First-principles data

elementary step Rh(acac)3* → Rh(CH3C(O)CHC(CH2)O)(acac)2* + H* on Rh(111) with 3.2 C2H5 nm⁻² preadsorbed, 1.57 nm² cell, acac: acetylacetonate | harmonic transition-state theory on optB88-vdW//rev-vdW-DF2 (remark: the same calculation in rev-vdW-DF2 missed its lab check on clean surfaces' barriers; any barrier to entering the layer is left out; may be too fast, as any rise to the separated fragments isn't counted) | log10 of the reactive sticking coefficient at 300 °C, neglecting site blocking by the layer: 0.0
dissociation of adsorbed Ir(CH2CHCH2)3 into adsorbed Ir(CH2CHCH2)2(CH2CHCH) and H on H-precovered Ir(211) (5.5 H atoms per nm²), surface cell area 1.82 nm² | harmonic transition-state theory on RPBE//rev-vdW-DF2 (remark: the barrier may be too high, as the path starts above the reactants' lowest state; any barrier to entering the layer is left out; may be too fast, as any rise to the separated fragments isn't counted) | log10 of the reactive sticking coefficient at 300 °C, neglecting site blocking by the layer: -4.1
N2H4* → NH2NH* + H* on Ru(0001) precovered with 1.3 hfac nm⁻², 1.59 nm² cell, hfac: hexafluoroacetylacetonate | harmonic transition-state theory on RPBE//rev-vdW-DF2 (remark: any barrier to entering the layer is left out) | log10 of the reactive sticking coefficient at 300 °C, neglecting site blocking by the layer: -1.5
MoF5* → MoF4* + F* on Mo-precovered, Si-terminated tetragonal MoSi2(112) (19.4 Mo/nm²), surface cell area 1.24 nm² | harmonic transition-state theory on RPBE//rev-vdW-DF2 (remark: the surface itself rearranges; the barrier may be far too high, as the top wasn't joined to the reactant; no saddle, as the path falls straight to the products; may be too fast, as any rise to the separated fragments isn't counted; further bonds break past the saddle) | log10 of the fraction of gas-phase collisions with the surface that lead to reaction at 300 °C: 0.0
HCOOH* → HCO* + OH* on PF3/Mo(110) (PF3 precoverage = 3.6 nm⁻²), surface cell area 1.12 nm² | harmonic transition-state theory on RPBE//rev-vdW-DF2 (remark: any barrier to entering the layer is left out) | log10 of the reactive sticking coefficient at 300 °C, neglecting site blocking by the layer: -0.6
the reaction Si3H8* → SiH3SiHSiH3* + H* on Si-terminated Mo3Si(110) precovered with 14.8 F per nm², 1.35 nm² cell | harmonic transition-state theory on optB88-vdW//rev-vdW-DF2 (remark: the same calculation in rev-vdW-DF2 missed its lab check on clean surfaces' barriers; the surface itself rearranges; counts from the reactant's rearranged layer; may include a further rebuilding of the surface) | log10 of the reactive sticking coefficient at 300 °C, neglecting site blocking by the layer: -12.8